The etch step (*O)3SiF + HF(g) + MeOH(g) → (*O)2SiF2 + *OH + CH3OH(g) (HF breaking the Si-O back bond, with MeOH as the proton's relay) on a-SiO₂ surface with OH coverage of 4.1 nm⁻² (reacting Si: initial d(Si-F) = 1.58 Å, d(Si-O) = 1.60, 1.61, 1.63 Å, 1.63 Å bond broken, 1.45 nm² supercell) was studied in RPBE//r2SCAN+rVV10 (remark: not checked against measurements; one patch of a glass that a learned potential made; one site of one small amorphous model; the reference surface relaxed to a lower form; the surface is metastable, as it has a lower form), where its energy of co-adsorption of both molecules prior to reaction (exothermic negative) equals -0.39 eV, its reaction energy ΔEr (free reactants → free products) equals -1.24 eV, its E(adsorbed products) − E(separated reactants) equals -1.43 eV and its desorption energy of the gas-phase product equals 0.19 eV.